Simulation summary

r2SCAN meta-GGA run on amorphous mixed oxide of indium, gallium and zinc in the atomic proportions 1:3:2, 12 non-hydroxyl O atoms (those within 4 Å of the defect) at interstitial H (charge -1; as a hydroxyl; nearest metals Zn at 2.3 Å, Zn at 2.4 Å, Ga at 2.6 Å, In at 2.6 Å and In at 3.0 Å) (remark: not checked against measurements; a learned potential made the glass; metals trap two of the electrons, and in HSE06 such forms are almost never as stable as charge +1; without the cell's charged background, about 0.2 eV higher per unit of positive charge) finished: mean O 1s binding energy shift in the initial-state approximation, relative to the same atoms without the defect = -0.02 eV
r2SCAN meta-GGA run on a-InZnO (In:Zn = 1:3), 9 non-hydroxyl O atoms (those within 4 Å of the defect) at interstitial H (charge +1; as a hydroxyl; nearest metals Zn at 2.3 Å, Zn at 2.5 Å, In at 2.6 Å, In at 2.9 Å and Zn at 2.9 Å) (remark: not checked against measurements; a learned potential made the glass; includes a lasting rearrangement of the glass; without the cell's charged background, about 0.2 eV higher per unit of positive charge) finished: mean O 1s binding energy shift in the initial-state approximation, relative to the same atoms without the defect = 0.08 eV
r2SCAN meta-GGA run on amorphous In2O3, 13 O atoms (those within 4 Å of the defect) at interstitial H (charge -1; as H on metal; nearest metals In at 1.9 Å, In at 2.0 Å, In at 2.9 Å, In at 3.3 Å and In at 3.4 Å) (remark: not checked against measurements; a learned potential made the glass; the structure isn't a minimum in HSE06; usually not the lowest form at this charge; without the cell's charged background, about 0.2 eV higher per unit of positive charge) finished: mean O 1s binding energy shift in the initial-state approximation, relative to the same atoms without the defect = -0.22 eV
r2SCAN meta-GGA run on a-InZnO (In:Zn = 1:5), 17 O atoms (those within 4 Å of the defect) at an O vacancy with one H 2.7 Å away (charge -1; as H on metal; the missing O was bonded to 4 Zn; the metals nearest to the vacant site are Zn at 1.6 Å, Zn at 1.7 Å, Zn at 1.7 Å, Zn at 2.8 Å and Zn at 3.1 Å) (remark: not checked against measurements; a learned potential made the glass; metals trap two of the electrons, and in HSE06 such forms are almost never as stable as charge +1; without the cell's charged background, about 0.2 eV higher per unit of positive charge) finished: mean O 1s binding energy shift in the initial-state approximation, relative to the same atoms without the defect = -0.12 eV
r2SCAN meta-GGA run on amorphous InGaZnO4, 10 O atoms (those within 4 Å of the defect) at an O vacancy (charge +2; the missing O was bonded to 2 In and 2 Ga; nearest metals In at 2.2 Å, Ga at 2.3 Å, Ga at 2.4 Å, In at 2.7 Å and Ga at 3.3 Å) (remark: not checked against measurements; a learned potential made the glass; without the cell's charged background, about 0.2 eV higher per unit of positive charge) finished: mean O 1s binding energy shift in the initial-state approximation, relative to the same atoms without the defect = 0.31 eV
r2SCAN meta-GGA run on a-InZnO (In:Zn = 2:1), 16 O atoms (those within 4 Å of the defect) at an O vacancy holding one H (charge -1; as H on metal; the missing O was bonded to 2 In and 1 Zn; nearest metals In at 1.4 Å, In at 2.0 Å, Zn at 3.1 Å, Zn at 3.2 Å and In at 3.7 Å) (remark: not checked against measurements; a learned potential made the glass; metals trap two of the electrons, and in HSE06 such forms are almost never as stable as charge +1; includes a lasting rearrangement of the glass; without the cell's charged background, about 0.2 eV higher per unit of positive charge) finished: mean O 1s binding energy shift in the initial-state approximation, relative to the same atoms without the defect = -0.01 eV